{"formula": "Pd2SeS3", "sg": "Pc", "case": "neutral Pd vacancy (site 2 of 2), 24-atom cell", "xc": "r2SCAN+rVV10", "average outward relaxation of the first-neighbor shell around the defect [Å]": 0.060, "maximum atomic displacement in the host lattice [Å]": 0.247}
{"formula": "Ag2Al", "sg": "P2_1/m, no. 11", "case": "(010) facet, 10.4 Å thick layer", "xc": "DFT (PBEsol)", "remark": "doubtful", "DOS near EF (about ±0.2 eV) [states/eV per atom]": 0.265}
{"formula": "Mn2Fe2Pd3Ni", "sg": "F222, no. 22", "xc": "DFT (PBEsol)", "volumetric mass density [g/cm^3]": 9.476, "nearest-neighbor distance averaged over all atoms [Å]": 2.600, "mean interatomic distance between manganese and its 12 nearest neighbouring atoms [Å]": 2.650, "mean interatomic distance between iron and its 12 nearest neighbouring atoms [Å]": 2.651}
{"formula": "VPtGa", "sg": "I4mm", "case": "(110) surface, 9.8 Å film", "xc": "hybrid DFT (HSE06)", "work function φ [eV]": 4.39}
{"formula": "LaY3Ag2", "sg": "P4/mmm, no. 123", "xc": "optPBE-vdW", "DOS near EF (about ±0.4 eV) [states/eV per atom]": 1.167}
{"formula": "Zr2VFe3", "sg": "R-3m, no. 166", "case": "Pt atom occupying a Fe lattice site, substituted fraction x = 1/12", "xc": "DFT (PBEsol)", "DOS near EF (about ±0.4 eV) [states/eV per atom]": 1.041, "DOS spin polarization near EF [%]": -17.99, "net spin magnetisation per cell [μ_B]": 5.545, "maximum local spin moment [μ_B]": 0.829}
{"formula": "EuVO4", "case": "thin (001)-oriented layer, ~11 Å thick", "xc": "DFT (r2SCAN)", "ionization energy [eV]": 7.29}
{"formula": "MgZr3N", "sg": "Cmcm, no. 63", "case": "Ta atom occupying a Zr lattice site (15-fold site), substituted fraction x = 1/18", "xc": "HISS", "DOS near EF (about ±0.4 eV) [states/eV per atom]": 0.428}
{"formula": "Sr2Zr3O8", "sg": "C2/m, no. 12", "case": "(110) facet, 16.9 Å thick layer", "xc": "HISS", "electron affinity [eV]": 1.20}
{"formula": "Mn2FeGe", "sg": "F-43m, no. 216", "xc": "PET-OMat-S (machine-learned potential)", "min. optical phonon freq. at Γ (imag. as negative) [cm^-1]": 219.9}
{"formula": "MnB", "sg": "Cmcm", "case": "(001) surface, 8.8 Å film", "xc": "hybrid DFT (HSE06)", "total magnetic moment per atom [μB per atom]": 1.37}
{"formula": "Mg2MnI6", "sg": "P-31m", "case": "sheet, 1 layer", "xc": "HISS", "theoretical bandgap energy [eV]": 4.59}
{"formula": "NbWS2Se2", "sg": "C2/m, no. 12", "case": "2D form, 2-layer-thick film", "xc": "r2SCAN+D3(BJ)", "DOS near EF (about ±0.2 eV) [states/eV per atom]": 0.464}
{"formula": "AlNbO4", "sg": "C2/c", "case": "neutral Nb-on-Al antisite, 24-atom cell, from the pure elements", "xc": "r2SCAN+D3(BJ)", "E_f [eV]": 2.94}
{"formula": "LaZnNiGe2", "sg": "I-4m2, no. 119", "case": "Au atom occupying a Zn lattice site, substituted fraction x = 1/5", "xc": "r2SCAN+rVV10", "DOS near EF (about ±0.4 eV) [states/eV per atom]": 0.366}
{"formula": "Sn5STe4", "sg": "R-3m, no. 166", "case": "(11-20) facet, 4.4 Å thick layer", "xc": "hybrid DFT (HSE06)", "theoretical bandgap energy [eV]": 1.37}
{"formula": "Sr2AlO3H", "sg": "I4mm, no. 107", "case": "neutral H vacancy, 35-atom simulation cell", "xc": "hybrid DFT (HSE06)", "theoretical largest energy gap near the Fermi level [eV]": 2.273, "theoretical energy gap between occupied and unoccupied states [eV]": 1.687, "net spin magnetisation per cell [μ_B]": 1, "maximum local spin moment [μ_B]": 0.038}
{"formula": "MoNbAs3", "sg": "C2/m, no. 12", "case": "P atom occupying an As lattice site (next to 3 Mo and 1 Nb), substituted fraction x = 1/18", "xc": "HISS", "DOS near EF (about ±0.4 eV) [states/eV per atom]": 0.322}
{"formula": "Nb3Si5C8", "sg": "P3m1, no. 156", "case": "Ta atom occupying a Nb lattice site (site 3 of 3), 8.33% Ta substitution", "xc": "DFT (r2SCAN)", "a-axis lattice constant [Å]": 3.184, "lattice parameter c [Å]": 21.59, "mean dopant–neighbour distance over the 4 closest atoms [Å]": 2.072, "relative change in volume per atom [%]": -0.015}
{"formula": "SrLa5In6", "sg": "Immm, no. 71", "case": "neutral La-on-In antisite defect (next to 6 In, 6 La and 2 Sr), 24-atom simulation cell", "xc": "DFT (PBEsol)", "DOS near EF (about ±0.4 eV) [states/eV per atom]": 0.849}
{"formula": "ZrMoSe4", "sg": "Cm, no. 8", "case": "2D form, 2-layer-thick film", "xc": "DFT (LDA)", "remark": "doubtful", "electron affinity [eV]": 5.74}
{"formula": "TiMoC", "sg": "I4_1md, no. 109", "case": "(110) facet, 4.5 Å thick layer", "xc": "hybrid DFT (HSE06)", "theoretical bandgap energy [eV]": 0.00}
{"formula": "BeZn2SSe2", "sg": "Imm2, no. 44", "xc": "DFT (r2SCAN)", "formation energy [eV atom⁻¹]": -0.90}
{"formula": "MoBiF6", "sg": "R-3, no. 148", "case": "Sb atom occupying a Bi lattice site, substituted fraction x = 1/4", "xc": "DFT (PBEsol)", "substitutional energy [eV]": 0.64}
{"formula": "ScCoC2", "sg": "P4/nmm, no. 129", "case": "(100) facet, 5.0 Å thick layer", "xc": "DFT (r2SCAN)", "DOS near EF (about ±0.2 eV) [states/eV per atom]": 0.551}
{"formula": "Ni2HfGe2", "sg": "P4/nmm, no. 129", "case": "(100) facet, 3.8 Å thick layer", "xc": "DFT (PBEsol)", "DOS near EF (about ±0.2 eV) [states/eV per atom]": 0.661}
{"formula": "NaHF2", "sg": "Pnnm", "case": "neutral F vacancy, 32-atom cell", "xc": "DFT (r2SCAN)", "net spin magnetisation per cell [μ_B]": 1, "maximum local spin moment [μ_B]": 0.253}
{"formula": "HfTiMoPd", "sg": "P4mm, no. 99", "case": "neutral Mo vacancy, 32-atom simulation cell", "xc": "MS-PBEl", "DOS near EF (about ±0.4 eV) [states/eV per atom]": 0.752}
{"formula": "Sc7Ge2Te2", "sg": "Imm2, no. 44", "xc": "DFT (r2SCAN)", "volume per atom [A^3/atom]": 22.4}
{"formula": "LaSc3Al8", "sg": "Cm", "case": "neutral Sc vacancy (next to 12 Al and 4 Sc), 36-atom cell", "xc": "hybrid DFT (HSE06)", "DOS near EF (about ±0.4 eV) [states/eV per atom]": 0.445}
{"formula": "CeTiGe", "sg": "P4/nmm, no. 129", "xc": "DFT (PBEsol)", "DOS near EF (about ±0.2 eV) [states/eV per atom]": 2.426, "DOS spin polarization near EF [%]": 21.20, "maximum local spin moment [μ_B]": 0.194}
{"formula": "PtPd2Ge4", "sg": "R-3m, no. 166", "case": "(11-20) facet, 9.8 Å thick layer", "xc": "DFT (r2SCAN)", "work function φ [eV]": 4.74}